Computed values

* HfZrO4 (Pc), Sr–Sr complex (SrHf–SrHf), polar orthorhombic phase, Hf and Zr in alternate (001) planes, charge -1, spin 1/2, about C1 symmetry, nucleus: Sr with 8 O at 2.34 to 3.08 Å, part of the defect, 3.51 Å from the atom with the most spin: PBEsol on HSE06 geometries (remark: this charge is never the stable one; the isotropic part lacks core polarization) isotropic hyperfine interaction constant A_iso for ⁸⁷Sr -0.13 MHz, ⁸⁷Sr anisotropic hyperfine coupling b (A∥ = a + 2b) -0.08 MHz
* wurtzite AlN, Sr substituting for Al (SrAl), charge 0, spin 1/2, about Cs symmetry, nucleus: Sr with 5 N at 2.28 to 2.95 Å, part of the defect, 2.28 Å from the atom with the most spin: DFT-HSE06 (remark: the isotropic part lacks core polarization) isotropic hyperfine interaction constant A_iso for ⁸⁷Sr -9.06 MHz, ⁸⁷Sr anisotropic hyperfine coupling b (A∥ = a + 2b) -15.5 MHz